DFT results

ZrO2 [Pca21] by GGA-PBE => first-shell Zr bond distance (max.) 2.295 Å
ZrTa3Si2 [Pmc2_1] by GGA-PBE => first-shell Zr bond distance (max.) 3.376 Å
Zr3GeO8 [Pmmm], +2% uniaxial strain along [010] by r²SCAN => first-shell Zr bond distance (max.) 2.173 Å, average transverse strain -0.306 %
Zr2TiPdSi4 [Pm], +1.2% biaxial strain in the (010) plane by r²SCAN => first-shell Zr bond distance (max.) 3.008 Å, strain along the (010) plane normal -0.950 %
Zr2Nb3CN4 [Immm], -1% biaxial strain in the (001) plane by GGA-PBE => first-shell Zr bond distance (max.) 2.269 Å, strain along the (001) plane normal 0.976 %
HfZr3N4 [Cmmm], -1.6% biaxial strain in the (010) plane by GGA-PBE => first-shell Zr bond distance (max.) 2.342 Å, strain along the (010) plane normal 0.625 %
ordered Zr0.25Ti0.75Si0.5Ge0.5 [Pmm2], at 12 GPa by GGA-PBE => first-shell Zr bond distance (max.) 2.896 Å, ΔV/V_0 -9.352 %
ordered PbZr0.5Ti0.5O3 [Pmm2], +1% biaxial strain in the (010) plane by GGA-PBEsol => first-shell Zr bond distance (max.) 2.338 Å, strain along the (010) plane normal -0.688 %
ZrTi2GeO8 [P2], -1.5% uniaxial strain along [010] by GGA-PBE => first-shell Zr bond distance (max.) 2.139 Å, average transverse strain 0.597 %
HfZrSi2O8 [C222], +0.5% uniaxial strain along [100] by GGA-PBE => first-shell Zr bond distance (max.) 2.185 Å, average transverse strain -0.165 %
SrZrGaSb [Amm2], -1% uniaxial strain along [100] by GGA-PBE => first-shell Zr bond distance (max.) 2.967 Å, average transverse strain 0.576 %
ZrNiSi2 [Pmn2_1], -0.75% biaxial strain in the (100) plane by GGA-PBEsol => first-shell Zr bond distance (max.) 3.387 Å, strain along the (100) plane normal 0.642 %
ordered Hf0.5Zr0.5O2 [Pmmn], -1% uniaxial strain along [100] by LDA => first-shell Zr bond distance (max.) 2.332 Å, average transverse strain 0.340 %
ZrPtSi4 [Amm2], at 3 GPa by GGA-PBEsol => first-shell Zr bond distance (max.) 2.797 Å, ΔV/V_0 -2.078 %
Zr3Ge3N8 [C2], +1% biaxial strain in the (100) plane by r²SCAN => first-shell Zr bond distance (max.) 2.190 Å, strain along the (100) plane normal -1.431 %
WZrS2Te2 [Pm], +2.4% uniaxial strain along [010] by PBE+D3(BJ) => first-shell Zr bond distance (max.) 2.531 Å, average transverse strain -0.559 %